DFT results

compound & symmetry & functional & remark & result & measured \\
\hline
α-MnS & #225 & PBE & not the ground state & elastic Debye temperature 390.8 K & Debye temperature = 419 K (NaCl type, from elastic constants) \\
Ru2GeSi & P21/m & MS2 & doubtful: it includes the strain energy of another functional's geometry & energy of formation -0.4 eV/atom & - \\